Simulation summary

Compound	Space group	measured	Functional	Result
beryllium oxide (BeO)	P4$_2$/mnm	BeO (hexagonal, P63mc): refractive index 1.72 (at 589 nm)	r2SCAN	strong-absorption edge at α = 10 × 10⁴ cm⁻¹ 8.777 eV; optical reflectance for 589 nm light 6.315 %; n(589 nm) 1.671; optical extinction coefficient at a wavelength of 589 nm 0.000; n(193 nm) 1.798; optical extinction coefficient at a wavelength of 193 nm 0.000
NbHfPt$_2$S$_8$ (niobium hafnium platinum sulfide)	C2/m	-	HSE06	theoretical bandgap 0.00 eV